Simulation summary

Q: What does DFT-HSE06 give for substitutional Sn on the Hf site next to substitutional C on the O site (SnHf–CO) in monoclinic HfO2 (P2_1/c, no. 14) (O site surrounded by 3 Hf atoms averaging 2.08 Å away, m_tot(q = +3) = 1 μB, m_tot(q = +2) = 0 μB) (remark: it has rearranged away from the named sites; one charge is never the lowest (negative U); such barriers missed their lab check, and real ones can be far lower)?
A: The classical electron capture barrier at charge +3 from the configuration coordinate diagram is 0.94 eV and the Marcus activation energy for electron capture by the defect in charge state +3 is 1.00 eV.